Simulation summary

Ga vacancy with added 3 H near the interface of amorphous SiO2 on amorphous InGaZnO4 (model 2), 2.4 Å into the a-InGaZnO₄ from interface 1 / r2SCAN meta-GGA (remark: one site in one model; the defect moves or rebonds away from this site; includes a wider rearrangement of the stack; not checked against measurements) / binding energy (positive if bound) relative to 3 free H atoms (charge 0 before and after): 13.32 eV / binding energy (positive if bound) relative to 3 free H atoms (Fermi level at the CBM of amorphous InGaZnO4): 11.60 eV
Ga vacancy with added 3 H near the interface of amorphous Al₂O₃ on amorphous InGaZnO₄, 0.4 Å into the a-InGaZnO₄ from interface 1 / HISS (remark: one site in one model; not checked against measurements) / binding energy (positive if bound) relative to 3 free H atoms (Fermi level at the CBM of amorphous InGaZnO4): 10.39 eV